crystal; symmetry; case; theory; remark; mean electron effective mass [electron masses]
Al8P5As3; Pm, No. 6; -; PBE+D3(BJ); doubtful; 0.32
GeSi3; Cm, No. 8; -; GFN1-xTB (tight binding); doubtful; 0.40
ScIn2AlO6; Cm; +2% biaxial strain in the (010) plane; r2SCAN+D3(BJ); -; 0.34
Mo3WS8; Imm2, No. 44; -; PBE+D3(BJ); doubtful; 0.57
BaSnHf2O6; P4/mmm, No. 123; -; PBE; doubtful; 0.82
tetragonal PbTiO3; P4mm; -; r2SCAN; doubtful; 0.94
Li5F3Cl2; R-3m, No. 166; at 6 GPa; rev-vdW-DF2; -; 0.72
Ga2B3N3As2; Cm, No. 8; -; PBE; -; 0.39